Compound	Symmetry	System	Method	Remark	Result
MgB2Se2S2	Cm, #8	-	r2SCAN+D3(BJ)-ATM	doubtful	mh* (harmonic average over directions) 0.629 m_e
LiH3N3C3O3Cl	R3m	-	HSE06	-	theoretical min. direct gap 6.440 eV
KGeF3	P21/m, #11	-	r2SCAN	-	atomic volume 18.4 Å^3/atom
MgLi2SiTe4	I-42m, #121	[100] axis strained uniaxially by +2%	r2SCAN+SOC	-	theoretical band gap Eg 1.61 eV
Al3BN4	P-43m, #215	-	PBEsol	-	lowest zone-centre optic mode frequency (negative when imaginary) 331.4 cm-1; average high-frequency dielectric constant 4.893; n∞ (orientational average) 2.212; birefringence Δn (ne − no) 0.000
Pt2Si	I4/mmm	-	HSE06	without LO-TO splitting	ω_max(Γ) 333 cm-1
Ti4ZnCoN2	Amm2, #38	(010) biaxial strain, ε∥ = +2.4%, ε⊥ = 0	PBEsol	-	theoretical band gap Eg 0.00 eV
GaAlS2Se	Cm	-2.4% uniaxial strain along [010]	PET-OMAD-S (machine-learned potential)	-	atomic volume 22.1 Å^3/atom
Cs4AuI2Cl	P2/m, #10	-	HISS	-	theoretical band gap Eg 4.00 eV
corundum-type V2O3	R-3c, #167	-	PBEsol	doubtful	lowest zone-centre optic mode frequency (negative when imaginary) 228.4 cm-1
K2NaAuO	P4/mmm, #123	-	PBEsol	-	electron effective mass m* 0.33 m_e
CaYSb	P4/nmm, #129	-	rMS-RPBEl	-	near-Fermi-level density of states (DOS, window half-width ≈ 0.2 eV) 0.764 states/eV per atom